First-principles data

Within DD-r2SCAN, a vacancy on the O sublattice in ferroelectric orthorhombic HfO2 (O site, CN = 4 (Hf), d_avg = 2.18 Å, M = 0 μB (q = 0), 1 μB (q = -1)) (remark: such barriers missed their lab check, and real ones can be far lower) is found to have a Marcus electron-capture barrier, q = 0 of 0.02 eV.
A vacancy of Si next to interstitial F in diamond cubic Si in Fd-3m (net spin 1 μB at charge 0 and 2 μB at charge -1) was studied in DD-r2SCAN (remark: a lower electronic state was found; the spin is unsure; such barriers missed their lab check, and real ones can be far lower), where its Marcus electron-capture barrier, q = 0 equals 0.01 eV.
Cd on Si's site in alpha-quartz SiO2 in P3221 (net spin 1 μB at charge -1 and 0 μB at charge -2) was studied in r²SCAN (remark: such barriers missed their lab check, and real ones can be far lower), where its Marcus-theory energy barrier to hole capture, initial charge -2 equals 1.35 eV.
P incorporated on the Si sublattice in beta-Si3N4 in P6_3/m (spin state with total moment 0 μB for defect charge -1 and 1 μB for defect charge -2) was studied in HSE06 (remark: it has rearranged away from the named sites; one charge is never the lowest (negative U); from an extrapolated curve; such barriers missed their lab check, and real ones can be far lower), where its Marcus electron-capture barrier, q = -1 equals 0.24 eV and its Marcus-theory energy barrier to hole capture, initial charge -2 equals 1.63 eV.